First-principles data

RPBE + transition-state theory with r2SCAN vibrations run on Al2Pt (#225), platinum-on-aluminum-site plus aluminum monovacancy pair (remark: the same calculation in r2SCAN missed its lab check on diffusion in compounds; its lowest form is 2 × Al vacancy plus Pt interstitial; a lower path may exist) finished: log10 of the defect diffusion coefficient in cm²/s at 300 °C = -14.2
PBEsol + transition-state theory with r2SCAN vibrations run on Al adatom on Al-terminated L12 Al3Sc(210), unreconstructed surface, lowest-energy termination (remark: the same calculation in r2SCAN missed its lab check on pure metals' adatoms; this ideal face wouldn't be stable in equilibrium) finished: log10 of the defect diffusivity perpendicular to [001] in cm²/s at 300 °C = -14.5
PBEsol + transition-state theory with r2SCAN vibrations run on Cu vacancy on Al/Cu-terminated D513 Cu2Al3(10-10), unreconstructed surface, lowest-energy termination (remark: the same calculation in r2SCAN missed its lab check on pure metals' adatoms; its lowest form is Cu vacancy plus Al on Cu's site plus Cu on Al's site; this ideal face wouldn't be stable in equilibrium) finished: log10 of the defect diffusivity perpendicular to [010] in cm²/s at 300 °C = -11.4
PBEsol + transition-state theory with r2SCAN vibrations run on the Ni vacancy on Ni-terminated δ-Ni2Si(100), ideal cut, lowest-energy termination (remark: the same calculation in r2SCAN missed its lab check on pure metals' adatoms; a lower path may exist) finished: log10 of the defect diffusivity perpendicular to [010] in cm²/s at 300 °C = -17.8
RPBE + transition-state theory with r2SCAN vibrations run on the Lu adatom on Al/Lu-terminated L12 Al3Lu(111), ideal cut (remark: the same calculation in r2SCAN missed its lab check on pure metals' adatoms; this ideal face wouldn't be stable in equilibrium) finished: log10 of the defect diffusion coefficient in cm²/s at 300 °C = -6.0, log10 of the mass-transfer surface diffusivity δs·Ds in cm^3/s at 100 °C, stoichiometric composition = -32.6, log10 of the mass-transfer surface diffusivity δs·Ds in cm^3/s at 300 °C, stoichiometric composition = -24.6, log10 of the mass-transfer surface diffusivity δs·Ds in cm^3/s at 400 °C, stoichiometric composition = -22.4
RPBE + transition-state theory with r2SCAN vibrations run on HfSi2 (#63), Si monovacancy (V_Si) (remark: the same calculation in r2SCAN missed its lab check on diffusion in compounds) finished: log10(D_defect,b / cm² s⁻¹) at 300 °C = -15.3
RPBE + transition-state theory with r2SCAN vibrations run on Al4Ca (#139), interstitial Al (Al_i) (remark: the same calculation in r2SCAN missed its lab check on diffusion in compounds) finished: log10 of the defect diffusivity in the basal plane in cm²/s at 300 °C = -5.4
r2SCAN + transition-state theory with r2SCAN vibrations run on La adatom on the La-terminated C15 Al2La(331) surface, unreconstructed surface, lowest-energy termination (remark: this method missed its lab check on pure metals' adatoms; its lowest form is La on Al's site plus Al adatom; uses lower magnetic states in which it wasn't relaxed; this ideal face wouldn't be stable in equilibrium) finished: log10 of the defect diffusion coefficient along [-110] in cm²/s at 300 °C = -10.5, log10 of the surface mass-transport diffusivity δD (cm³/s) at 100 °C along [-110], stoichiometric crystal = -26.0, log10 of the surface mass-transport diffusivity δD (cm³/s) at 300 °C along [-110], stoichiometric crystal = -20.7, log10 of the surface mass-transport diffusivity δD (cm³/s) at 400 °C along [-110], stoichiometric crystal = -19.2
PBEsol + transition-state theory with r2SCAN vibrations run on the Si adatom on Si-terminated C54 TiSi2(111), top atoms shifted to the lowest form found in the cut's own cell, with a the shortest axis and c the longest (remark: the same calculation in r2SCAN missed its lab check on pure metals' adatoms; a lower path may exist; the path runs obliquely to this direction) finished: log10 of the defect diffusion coefficient along [-110] in cm²/s at 300 °C = -8.5, log10 of the surface mass-transport diffusivity δD (cm³/s) at 100 °C along [-110], stoichiometric crystal = -27.3, log10 of the surface mass-transport diffusivity δD (cm³/s) at 300 °C along [-110], stoichiometric crystal = -21.2, log10 of the surface mass-transport diffusivity δD (cm³/s) at 400 °C along [-110], stoichiometric crystal = -19.5
r2SCAN + transition-state theory with r2SCAN vibrations run on Si2Zr (#63), interstitial Si (Si_i) (remark: this method missed its lab check on diffusion in compounds) finished: log10(D_defect,b / cm² s⁻¹) at 300 °C = -11.8
PBEsol + transition-state theory with r2SCAN vibrations run on Al3Ni2 (#164), Ni monovacancy (V_Ni) (remark: the same calculation in r2SCAN missed its lab check on diffusion in compounds) finished: log10(D_defect,c / cm² s⁻¹) at 300 °C = -23.7
PBEsol + transition-state theory with r2SCAN vibrations run on single Cu adatom on the Al-terminated C2/m CuAl(11-1) surface, surface atoms displaced to the most stable 1×1 structure found, β = 125° setting (remark: the same calculation in r2SCAN missed its lab check on pure metals' adatoms; another, rearranged cut of this plane is lower; this form of the face wouldn't be stable in equilibrium) finished: log10 of the defect diffusion coefficient along [1-10] in cm²/s at 300 °C = -10.9, log10 of the surface mass-transport diffusivity δD (cm³/s) at 100 °C along [1-10], stoichiometric crystal = -29.5, log10 of the surface mass-transport diffusivity δD (cm³/s) at 300 °C along [1-10], stoichiometric crystal = -22.7, log10 of the surface mass-transport diffusivity δD (cm³/s) at 400 °C along [1-10], stoichiometric crystal = -20.8
r2SCAN + transition-state theory with r2SCAN vibrations run on RhSi (#62), paired Rh and Si vacancies (remark: this method missed its lab check on diffusion in compounds; a lower path may exist) finished: log10(D_defect,c / cm² s⁻¹) at 300 °C = -19.3
RPBE + transition-state theory with r2SCAN vibrations run on SiZr (#63), interstitial Si (Si_i) (remark: the same calculation in r2SCAN missed its lab check on diffusion in compounds; a lower path may exist) finished: log10(D_defect,b / cm² s⁻¹) at 300 °C = -21.8
r2SCAN + transition-state theory with r2SCAN vibrations run on the Hf vacancy on Hf/Si-terminated FeB-type HfSi(001), ideal cut, lowest-energy termination (remark: this method missed its lab check on pure metals' adatoms; uses lower magnetic states in which it wasn't relaxed; this ideal face wouldn't be stable in equilibrium) finished: log10 of the defect diffusion coefficient along [010] in cm²/s at 300 °C = -18.5, log10 of the surface mass-transport diffusivity δD (cm³/s) at 100 °C along [010], stoichiometric crystal = -44.7, log10 of the surface mass-transport diffusivity δD (cm³/s) at 300 °C along [010], stoichiometric crystal = -32.3, log10 of the surface mass-transport diffusivity δD (cm³/s) at 400 °C along [010], stoichiometric crystal = -28.9
RPBE + transition-state theory with r2SCAN vibrations run on CaSi2 (#166), interstitial Ca (Ca_i) (remark: the same calculation in r2SCAN missed its lab check on diffusion in compounds; a lower path may exist) finished: log10(D_defect,c / cm² s⁻¹) at 300 °C = -18.8